Calculated properties

According to DFT-HSE06, interstitial H (charge 0; as H on metal; nearest metals Zn at 1.8 Å, Zn at 2.0 Å, In at 2.2 Å, Zn at 3.1 Å and Zn at 3.1 Å) in indium zinc oxide (amorphous, 1 In per 2 Zn) (remark: not checked against measurements; a learned potential made the glass; the structure isn't a minimum in HSE06) has an energy relative to the mean of the two neighbouring charge states (positive if this form is never stable, counting only the hydride at -1) of 2.25 eV.
At the DFT-HSE06 level, an O vacancy with one H 2.5 Å away (charge 0; as H on metal; the missing O was bonded to 1 In and 3 Ga; the metals nearest to the vacant site are Ga at 1.8 Å, Ga at 2.0 Å, Ga at 2.3 Å, In at 2.6 Å and Ga at 3.2 Å) in indium gallium oxide (amorphous, 1 In per 2 Ga) (remark: not checked against measurements; a learned potential made the glass) shows an energy relative to the mean of the two neighbouring charge states (positive if this form is never stable) of 1.38 eV.